Calculated properties

cubic perovskite monostrontium ruthenate
functional: TPSS
spin polarisation in the vicinity of the Fermi level: -20.41 %

tetragonal lead iron tin oxide PbFe₂SnO₆ (space group P4/mmm, tetragonal), under an applied pressure of 6 GPa
functional: DFT-PBEsol
remark: doubtful
spin polarisation in the vicinity of the Fermi level: 0.42 %

cubic cobalt(II) orthosilicate (space group Fd-3m, cubic)
functional: DFT (LDA)
spin polarisation in the vicinity of the Fermi level: -99.76 %
largest on-site spin moment: 2.598 μ_B
experimental value: Co2SiO4 (olivine, Pnma): ordered moment = 3.86 μB (single crystal, for Co, 2.5 K, Co1 site (0,0,0), total moment, single-crystal neutron diffraction)

tetragonal dimanganese antimonide (space group P4/nmm, tetragonal), AFM, alternating (110) planes
functional: DFT-PBEsol
remark: doubtful
spin polarisation in the vicinity of the Fermi level: 21.40 %

cubic intermetallic V₄Co₃Ni₅Sn₄ (space group P-43m, cubic)
functional: DFT-r2SCAN
spin polarisation in the vicinity of the Fermi level: 40.24 %
largest on-site spin moment: 1.759 μ_B

hexagonal Co₂IP (space group P-6m2, hexagonal), same cell size and shape as Mn₂PI
functional: DFT-PBE
remark: doubtful
spin polarisation in the vicinity of the Fermi level: -42.15 %

cubic strontium scandium rhenium oxide Sr₂ScReO₆ (space group Fm-3m, cubic), biaxial ε∥ = +2.25%, (001) plane
functional: DFT-r2SCAN
remark: doubtful
spin polarisation in the vicinity of the Fermi level: 99.64 %
largest on-site spin moment: 1.562 μ_B

V3PdHg8 (space group P4/mmm)
functional: optB88-vdW
spin polarisation in the vicinity of the Fermi level: 34.70 %
largest on-site spin moment: 3.030 μ_B

FeNiB2 (space group Amm2), +2.4% uniaxial strain along [010]
functional: DFT (LDA)
remark: doubtful
spin polarisation in the vicinity of the Fermi level: -19.79 %

tetragonal intermetallic HoPtBi (space group P4₂/mmc, tetragonal)
functional: WC
spin polarisation in the vicinity of the Fermi level: -87.32 %
largest on-site spin moment: 3.546 μ_B

orthorhombic intermetallic Fe₂CoNi (space group Pmm2, orthorhombic), [001], [010] shear strain component = +3.6%
functional: DFT-PBEsol
remark: doubtful
spin polarisation in the vicinity of the Fermi level: -23.55 %

tetragonal intermetallic Fe₅Cu₃ (space group I4/mmm, tetragonal)
functional: DFT-PBE
spin polarisation in the vicinity of the Fermi level: -49.79 %
largest on-site spin moment: 2.567 μ_B

hexagonal intermetallic Fe₂Mo (space group P6₃/mmc, hexagonal)
functional: DFT-PBEsol
remark: doubtful: the average over energy may be far from the value at the Fermi level itself, and can even change the other way
spin polarisation in the vicinity of the Fermi level: 9.11 %

K2NiF4-type Ba₂O₄Ru (space group I4/mmm, tetragonal)
functional: DFT-PBE
remark: doubtful
spin polarisation in the vicinity of the Fermi level: -5.29 %

rhombohedral intermetallic CoMn (space group R-3m, rhombohedral), [11-20], [0001] shear strain component = +3.6%
functional: DFT-PBEsol
remark: doubtful: the cells may be in different spin or electronic states, so their differences needn't come from the stated change
spin polarisation in the vicinity of the Fermi level: -2.61 %

tetragonal intermetallic Fe₂Ni (space group I4/mmm, tetragonal), initial structure: I4/mmm
functional: DFT-PBE
remark: doubtful
spin polarisation in the vicinity of the Fermi level: -52.32 %

Ti4Co5Ni (space group P4/mmm)
functional: DFT-PBE
spin polarisation in the vicinity of the Fermi level: -9.50 %

tetragonal intermetallic EuAl₄ (space group I4/mmm, tetragonal)
functional: DFT (LDA)
remark: doubtful
spin polarisation in the vicinity of the Fermi level: 28.08 %

SrBeTiPb2 (space group P4/nmm)
functional: DFT-PBE
spin polarisation in the vicinity of the Fermi level: -13.32 %

tetragonal tungsten vanadium nitride W₄VN₅ (space group I4/m, tetragonal), under an applied pressure of 1.5 GPa
functional: DFT-PBE
spin polarisation in the vicinity of the Fermi level: 55.41 %

orthorhombic titanium vanadium oxide TiVO₄ (space group Pnc2, orthorhombic), -3% strain applied along the [001] axis
functional: DFT-r2SCAN
spin polarisation in the vicinity of the Fermi level: 99.96 %

tetragonal erbium orthoniobate (space group I-4m2, tetragonal), biaxial ε∥ = +2%, (001) plane
functional: DFT-r2SCAN
spin polarisation in the vicinity of the Fermi level: -99.99 %
largest on-site spin moment: 2.935 μ_B

orthorhombic ordered FeSe₀.₇₅Te₀.₂₅ (space group Pmm2, orthorhombic), biaxial ε∥ = +2%, (001) plane
functional: DFT-PBEsol
remark: doubtful
spin polarisation in the vicinity of the Fermi level: -43.63 %
ΔE vs. the undeformed cell: 5.601 meV atom⁻¹

gamma′-Co₃Ti, biaxial ε∥ = -1%, (110) plane
functional: DFT-PBE
remark: doubtful
spin polarisation in the vicinity of the Fermi level: -50.35 %

Bi2MnAlO6 (space group P4/mmm)
functional: DFT-PBE
spin polarisation in the vicinity of the Fermi level: -26.61 %

hexagonal MoN₂O₂Y₂ (space group P-6m2, hexagonal)
functional: DFT-PBEsol
remark: doubtful
spin polarisation in the vicinity of the Fermi level: -9.26 %

Ba2CeMoS6 (space group P4/mmm)
functional: WC
spin polarisation in the vicinity of the Fermi level: 27.88 %
largest on-site spin moment: 0.820 μ_B

cubic cesium sodium cobalt fluoride Cs₂NaCoF₆ (space group Fm-3m, cubic), -1% strain applied along the [111] axis
functional: DFT-PBEsol
spin polarisation in the vicinity of the Fermi level: -100 %
largest on-site spin moment: 3.085 μ_B
ΔE vs. the undeformed cell: 0.286 meV atom⁻¹
uniaxial stress (tension positive): -0.604 GPa

stannite-type copper cobalt tin selenide, biaxial ε∥ = +2.4%, (110) plane
functional: DFT-PBEsol
spin polarisation in the vicinity of the Fermi level: -37.41 %
largest on-site spin moment: 1.804 μ_B
ΔE vs. the undeformed cell: 7.030 meV atom⁻¹
average in-plane normal stress (+ tensile, − compressive): 2.312 GPa

O3-NaS₂V
functional: DFT (LDA)
remark: not the ground state; doubtful: the average over energy may be far from the value at the Fermi level itself, and can even change the other way
spin polarisation in the vicinity of the Fermi level: 91.02 %

tetragonal ordered Ba₀.₅Ca₀.₅MnBi₂ (space group P4mm, tetragonal), biaxial ε∥ = -1%, (100) plane
functional: DFT-PBEsol
remark: not the ground state
spin polarisation in the vicinity of the Fermi level: -13.44 %
largest on-site spin moment: 3.617 μ_B
ΔE vs. the undeformed cell: 1.283 meV atom⁻¹
average in-plane normal stress (+ tensile, − compressive): -0.667 GPa

tetragonal intermetallic Fe₆CoNi₅ (space group P4/mmm, tetragonal), biaxial ε∥ = +1%, (001) plane
functional: DFT-PBEsol
spin polarisation in the vicinity of the Fermi level: -34.34 %
largest on-site spin moment: 2.597 μ_B
ΔE vs. the undeformed cell: 1.173 meV atom⁻¹
average in-plane normal stress (+ tensile, − compressive): 2.139 GPa